Simulation summary

r2SCAN with HSE06 band edges gives the Zn_i defect in brannerite-type ZnV2O6 (remark: further charges may be stable) a (+2/+1) level relative to the valence band maximum of 2.51 eV and a (+2/+1) level's depth below the conduction band minimum of 1.30 eV.
PBE0 gives the V_O defect in wurtzite BeO a (+2/+1) level relative to the valence band maximum of 4.40 eV, a (+1/0) level relative to the valence band maximum of 4.46 eV and a (0/-2) level relative to the valence band maximum of 8.80 eV.